DFT results

When CaLaPd2Ge4 [Amm2] is calculated with r2SCAN, the bulk modulus B0 is 87 GPa.

We ran r2SCAN+U on Nd2NiO4 [I4/mmm] and found that its bulk modulus B0 is 170 GPa.

When Sr2MnWO6 [C2/m] is calculated with r2SCAN+U, the bulk modulus B0 is 140 GPa.

We ran r2SCAN on Cu2ZnO3 [Pmmn] and found that its bulk modulus B0 is 106 GPa.

When ordered CdTe0.5S0.5 [R3m] is calculated with r2SCAN+rVV10, the bulk modulus B0 is 50 GPa.

When Mg5Rh4Pt [P4/mmm] is calculated with r2SCAN, the bulk modulus B0 is 130 GPa.

When fergusonite erbium niobate is calculated with r2SCAN, the bulk modulus B0 is 161 GPa.

When Pt9In2Ga [P4/mmm] is calculated with r2SCAN, the bulk modulus B0 is 226 GPa.

When silver sulfide (Ag2S) [Cmcm] is calculated with r2SCAN, the bulk modulus B0 is 36 GPa.

We ran r2SCAN on Sc2Mg2Zn [I4/mmm] and found that its bulk modulus B0 is 56 GPa.

When IrPt4Zn5 [P4/mmm] is calculated with r2SCAN, the bulk modulus B0 is 202 GPa.

When lithium ditungstate (Li2W2O7) [P-1] is calculated with r2SCAN, the bulk modulus B0 is 64 GPa.

We ran r2SCAN on Sr2Mg6AgZn [R-3m] and found that its bulk modulus B0 is 34 GPa.

When PbBi6Te10 [R-3m] is calculated with r2SCAN+rVV10, the bulk modulus B0 is 31 GPa.

When zinc carbonate (ZnCO3) [Pnma] is calculated with r2SCAN, the bulk modulus B0 is 129 GPa. In experiments on ZnCO3 (R-3c), the bulk modulus is 124 GPa.

When Sr8RhAu2 [C2/m] is calculated with r2SCAN, the bulk modulus B0 is 22 GPa.